Formula & Space group & Theory & H2 removal energy averaged over the entire H2 content [eV per molecule] & Relative mass loss Δm/m0 on full H2 removal [%] \\
\hline
CaPtH6 & R-3m & r²SCAN & 0.62 & 2.51 \\
Y(BH4)3 & Fm-3c & r²SCANh & 0.47 & 9.07 \\
Cs2FeH8 (cesium iron hydride) & I-42m & r²SCAN & 0.43 & 2.45 \\
Na2NiH6 (sodium nickel hydride) & Fm-3m & r²SCAN & 0.74 & 5.46 \\